1. Bi3 S3 Se1 (P2_1/m), (010) surface, d_slab = 3.8 Å: DFT-r2SCAN work function Φ 4.5 eV
2. Al2 As7 Ga1 In4 (R3m), neutral missing In atom (site 3 of 4), 42-atom supercell: DFT-PBEsol (remark: doubtful: the moment doesn't fit the electron count, so bands are partly filled on this k-mesh) cell spin magnetic moment 0.518 μ_B, largest on-site spin moment 0.045 μ_B
3. Mg1 Si3 Sr2 Zn4 (P-4m2), neutral N interstitial, 30-atom supercell: DFT-r2SCAN N(E) within ~0.4 eV of E_F 0.242 states/eV per atom
4. N4 Sc4 Zr1 (I4/m), (101) surface, d_slab = 11.4 Å: DFT-PBEsol specific surface energy 2.0 J/m²
5. Br4 Co1 Rh3 Te4 (R3m): HISS (remark: doubtful: it includes the strain energy of another functional's geometry) excess enthalpy over a mechanical mixture of R3m CoTeBr and R3m RhTeBr 2.026 meV atom⁻¹
6. Bi1 Sb1 Se1 Te2 (R-3m), 2D slab, number of layers: 2: PBEsol+D3 conduction-band effective mass 0.08 m_e
7. Mo2 S3 Te1 (C2/m), 2D slab, number of layers: 2: r²SCAN+D3(BJ) m_h* (harmonic average over directions) 2.233 m_e
8. Bi2 Po2 Se1 (R-3m), neutral Po-on-Se antisite, 35-atom supercell: r²SCAN+D3(BJ) computed electronic gap between occupied and empty levels 0.166 eV
9. CaScAu4 (P4/mmm), (110) surface, 10.1 Å film: DFT-PBEsol specific surface energy 0.9 J/m²
10. Cu6 Pt1 (R-3): DFT-PBEsol V/N 12 Å³ per atom
11. SrBi2O6 (P-31m), Ti substituting for Bi, 1 in 6: r²SCAN+D3(BJ)-ATM cell spin magnetic moment 1 μ_B, largest on-site spin moment 0.158 μ_B
12. In1 N2 Sc1 (P-4m2), neutral missing Sc atom, 32-atom supercell: M11 computed widest DOS gap near the Fermi level E_F 4.407 eV, computed electronic gap between occupied and empty levels 4.407 eV, cell spin magnetic moment 3 μ_B, largest on-site spin moment 0.479 μ_B
13. S3 Se1 Ta1 Tl3 (R3m), Hg dopant on a Tl site, 1/12 substitution: DD-r²SCANH computed widest DOS gap near the Fermi level E_F 1.234 eV, computed electronic gap between occupied and empty levels 1.203 eV, cell spin magnetic moment 1 μ_B, largest on-site spin moment 0.305 μ_B
14. Au1 Ba1 Ge2 (Cmcm): PET-MAD-S 1.6 (machine-learned potential) K_0 60 GPa
15. Al3 La1 Sc2 (P4/mmm), (110) surface, d_slab = 12.2 Å: DFT-HSE06 work function Φ 3.5 eV
16. Nb2 Pd1 Se6 (C2/m), neutral Nb interstitial, 27-atom cell, μ_i = μ_i(pure element): DFT (LDA) (remark: doubtful: it includes the strain energy of another functional's geometry) formation enthalpy -0.1 eV
17. B3 C5 Ce1 U3 (Pmm2): MS-B86bl N(E) within ~0.4 eV of E_F 1.009 states/eV per atom
18. Al1 As3 In2 (Pm), Sn dopant on an Al site (site 1 of 2), 1/4 substitution: DFT-PBEsol computed electronic gap between occupied and empty levels 0.000 eV
19. Ag1 Sc1 Sn1 (P6_3mc), (10-10) surface, d_slab = 3.9 Å: DFT-PBEsol N(E) within ~0.2 eV of E_F 1.300 states/eV per atom
20. alpha-ferrous molybdate (C2/m), neutral Fe interstitial, 24-atom supercell: DFT-PBEsol N(E) within ~0.4 eV of E_F 0.437 states/eV per atom, spin polarization near E_F -96.97 %, cell spin magnetic moment 18 μ_B, largest on-site spin moment 3.337 μ_B
21. Mg2Zr2Ti (I4/mmm), neutral Mg vacancy, 65-atom cell: DFT-r2SCAN N(E) within ~0.4 eV of E_F 0.720 states/eV per atom
22. Hf2 S4 Se2 Zr1 (P3m1), As dopant on a Se site (next to 3 Hf), 1/8 substitution: SOGGA (remark: doubtful: it includes the strain energy of another functional's geometry) substitution energy 2.1 eV
23. Bi2 Ca4 Sb1 (I-42d), neutral missing Bi atom, 28-atom supercell: DFT-r2SCAN N(E) within ~0.4 eV of E_F 0.358 states/eV per atom
24. Cd2 S3 Se1 Zn2 (Amm2), neutral missing Se atom, 32-atom cell, μ_i = μ_i(pure element): AM05 (remark: doubtful: it includes the strain energy of another functional's geometry) formation enthalpy 2.5 eV